1. Mn-Al compound Mn3Al (No. 225): PBEsol (remark: not the ground state) electronic density of states near the Fermi level (within about 0.2 eV) 1.401 states/eV per atom, mean carrier speed at the Fermi energy 1.850 10⁵ m/s, spin polarization near the Fermi level 23.32 %, largest atomic spin magnetic moment 0.623 Bohr magnetons
2. As3Ga4InP2 (No. 160), under 1 GPa pressure: PET-OMAD-S (machine-learned potential) (remark: without LO-TO splitting) highest Γ-point phonon frequency 367 cm⁻¹
3. Cu2CdSiS2Se2 (Fmm2), at 0.5 GPa: HSE06 calculated E_gap 1.91 eV
4. Mg5S4Te (No. 119), ε_biax = -2% in the (001) plane: r2SCAN (001) out-of-plane strain 2.896 %
5. BaCu2Si (Pmmn): HSE06 calculated E_gap 0.00 eV
6. AgIn3As2S2 (P-4m2): MACE-MPA-0 (machine-learned potential) bulk elastic modulus 52 GPa
7. Ca2HgNSb (No. 123): HSE12 bulk elastic modulus 67 GPa
8. thallium tin triiodide (No. 148): r2SCAN atomic volume 46.2 Å³ per atom